1. shorted thin-film capacitor of wurtzite-structured Ga0.67Sc0.33N(0001) with N-terminated ZrN(111) as top and bottom electrodes, 8 cation monolayers, zigzag-chain minority-cation order, rs-ZrN epitaxially strained to the film, abrupt interfaces, single-domain state, values for the interface that P points away from: r2SCAN+rVV10 (remark: not checked against measurements; an electrode reconstructed) areal density of N(film)–Zr(electrode) contacts 7.0 per nm², min. contact length (film N to electrode Zr) 2.08 Å, average N(film)–Zr(electrode) bond length 2.08 Å, areal density of Ga(film)–Zr(electrode) contacts 14.1 per nm², min. contact length (film Ga to electrode Zr) 3.35 Å, average Ga(film)–Zr(electrode) bond length 3.38 Å